Calculated properties

Task: estimate the r2SCAN+rVV10+SOC result for Ga₄NP₂As (space group Pmm2).
Answer: formation energy -0.36 eV atom⁻¹

Q: What does N12 give for CdCaCs₂P₂ (space group P4̄m2)?
A: The formation energy is -0.48 eV atom⁻¹.

Task: estimate the r2SCAN+rVV10 result for Cu2Si (space group Cmcm).
Answer: formation energy 0.01 eV atom⁻¹

Q: What does LDA give for AlZn₂MgCa (space group I4̄m2)?
A: The formation energy is -0.19 eV atom⁻¹.

Q: What does PET-OMAD-S (machine-learned potential) give for InTlCaBr₄ (space group Cm)?
A: The formation energy is -1.38 eV atom⁻¹.

Task: estimate the PET-OMat-S (machine-learned potential) result for Sr₂Li₂PSb (space group P6̄m2).
Answer: formation energy -0.93 eV atom⁻¹

Q: What does rVV10 give for SrO₄Br₂ (space group Ccce)?
A: The formation energy is -1.04 eV atom⁻¹.

Q: What does optB88-vdW give for Cu3InAl2 (space group P4/mmm) (remark: doubtful: it relaxed to a cell whose proportions differ from the given one's by over 8%)?
A: The formation energy is -0.04 eV atom⁻¹.

Task: estimate the PBEsol result for BaSiF (space group R3̄m).
Answer: formation energy -2.11 eV atom⁻¹

Q: What does r²SCAN give for TiNbCN (space group P21/m)?
A: The formation energy is -1.25 eV atom⁻¹.

Task: estimate the PBEsol result for InMo₂C (space group P6̄m2).
Answer: formation energy 0.06 eV atom⁻¹

Task: estimate the SCAN+rVV10 result for NaGeAs (space group P3m1).
Answer: formation energy -0.32 eV atom⁻¹

Task: estimate the SevenNet-0 (machine-learned potential) result for NbTi₂ZrN₄ (space group P4/mmm).
Answer: formation energy -1.53 eV atom⁻¹

Task: estimate the PBEsol result for Mg₆SeSTe₄ (space group C2/m).
Answer: formation energy -0.97 eV atom⁻¹

Task: estimate the PET-OMAD-S (machine-learned potential) result for CdMg₂Te₃ (space group Cmc2₁).
Answer: formation energy -0.67 eV atom⁻¹

Q: What does LDA give for Sn₈CuCo (space group C222)?
A: The formation energy is -0.08 eV atom⁻¹.

Q: What does r2SCAN+D3(BJ) give for Cd₃Mg₂SSe₄ (space group R3m) (remark: doubtful: it includes the strain energy of another functional's geometry)?
A: The formation energy is -1.05 eV atom⁻¹.

Q: What does HSE06 give for Ba2HgO2Br2 (space group C2/m)?
A: The formation energy is -2.10 eV atom⁻¹.

Task: estimate the r²SCAN result for Ba2Ca2Zn2Bi3As (space group Cm).
Answer: formation energy -0.93 eV atom⁻¹

Q: What does HSE06 give for TiNb2C2 (space group R-3m) (remark: doubtful: it includes the strain energy of another functional's geometry)?
A: The formation energy is -0.83 eV atom⁻¹.

Task: estimate the PBEsol result for GaTi (space group P4/mmm).
Answer: formation energy -0.12 eV atom⁻¹

Task: estimate the r²SCAN result for GaAlSi₂O₆ (space group P31m).
Answer: formation energy -2.64 eV atom⁻¹

Task: estimate the MACE-MPA-0 (machine-learned potential) result for AuLaBaTe₃ (space group Cmcm).
Answer: formation energy -1.34 eV atom⁻¹

Task: estimate the r2SCAN+D3(BJ) result for AgCuSe₄O₁₀ (space group P1̄).
Answer: formation energy -0.71 eV atom⁻¹

Q: What does PBEsol give for Sr2Li2SiGe (space group P4mm)?
A: The formation energy is -0.37 eV atom⁻¹.

Task: estimate the PET-OMAD-S (machine-learned potential) result for ZnRuTi₂ (space group P4/mmm).
Answer: formation energy -0.44 eV atom⁻¹

Task: estimate the HSE06 result for BeK₂Cs₂As₂ (space group R3̄m).
Answer: formation energy -0.46 eV atom⁻¹

Task: estimate the optB88-vdW result for AlGeS₂ (space group R3̄m) (remark: doubtful: it includes the strain energy of another functional's geometry).
Answer: formation energy -0.81 eV atom⁻¹

Q: What does PBEsol give for Au₂HfMg (space group Fm3̄m)?
A: The formation energy is -0.60 eV atom⁻¹.

Task: estimate the optPBE-vdW result for WHfS₂Te₂ (space group P3m1).
Answer: formation energy -0.70 eV atom⁻¹

Task: estimate the PET-OMat-S (machine-learned potential) result for Ni₂LaSrN₂ (space group P4̄m2).
Answer: formation energy -0.76 eV atom⁻¹

Q: What does r2SCAN+rVV10 give for BiHf₂Sc₂Sb (space group I4mm)?
A: The formation energy is -0.63 eV atom⁻¹.